Simulation summary

We ran r2SCAN with a full core hole on an O atom (neighbours Ga at 1.75 Å (which has 3 O), In at 2.15 Å (5 O), In at 2.26 Å (7 O); 2.79 Å from the defect) at an O vacancy (charge +2; the missing O was bonded to 2 Ga; nearest metals Ga at 2.2 Å, Ga at 2.7 Å, Ga at 2.9 Å, In at 3.4 Å and In at 3.5 Å) in a-In-Ga-O (cation ratio In:Ga = 1:2) (remark: such values missed their lab check; a learned potential made the glass) and found that its oxygen K-edge absorption threshold shift ΔE relative to the same atom in the absence of the defect is -0.92 eV and its shift in the center of gravity of the O K-edge absorption relative to the same atom without the defect is -0.21 eV.
When an O atom (neighbours Ga at 1.85 Å (which has 4 O), Ga at 1.95 Å (5 O), Zn at 2.10 Å (4 O), In at 2.24 Å (5 O); 2.92 Å from the defect) at an O vacancy (charge +2; the missing O was bonded to 2 In and 1 Ga; nearest metals In at 2.6 Å, In at 2.6 Å, Zn at 2.8 Å, In at 2.9 Å and Ga at 3.1 Å) in a-InGaZnO₄ (cooling rate 270 K/ps) is calculated with LAK with a full core hole on r2SCAN geometries (remark: such values missed their lab check; a learned potential made the glass), the oxygen K-edge absorption threshold shift ΔE relative to the same atom in the absence of the defect is 0.36 eV and the shift in the center of gravity of the O K-edge absorption relative to the same atom without the defect is 0.46 eV.
We ran r2SCAN with a full core hole on an O atom (neighbours Ga at 1.90 Å (which has 4 O), Zn at 1.99 Å (4 O), Zn at 2.07 Å (4 O), Zn at 2.10 Å (4 O); 2.2 Å from the defect) at an O vacancy (charge +2; the missing O was bonded to 2 Ga and 1 Zn; nearest metals Ga at 2.0 Å, Zn at 2.5 Å, Zn at 3.1 Å, Ga at 3.2 Å and Zn at 3.4 Å) in amorphous oxide with a metal composition of In:Ga:Zn = 1:3:6 (remark: such values missed their lab check; a learned potential made the glass; includes a lasting rearrangement of the glass) and found that its oxygen K-edge absorption threshold shift ΔE relative to the same atom in the absence of the defect is 0.24 eV and its shift in the center of gravity of the O K-edge absorption relative to the same atom without the defect is -0.38 eV.
We ran r2SCAN with a full core hole on an O atom (neighbours Ga at 1.93 Å (which has 5 O), Zn at 1.98 Å (4 O), In at 2.25 Å (5 O), In at 2.37 Å (5 O); 2.55 Å from the defect) at an O vacancy (charge 0; the missing O was bonded to 1 In, 1 Ga and 1 Zn; nearest metals Ga at 1.4 Å, In at 1.8 Å, Zn at 2.0 Å, In at 3.6 Å and In at 3.8 Å) in amorphous oxide with a metal composition of In:Ga:Zn = 2:1:1 (remark: such values missed their lab check; a learned potential made the glass) and found that its oxygen K-edge absorption threshold shift ΔE relative to the same atom in the absence of the defect is -0.17 eV and its shift in the center of gravity of the O K-edge absorption relative to the same atom without the defect is -0.02 eV.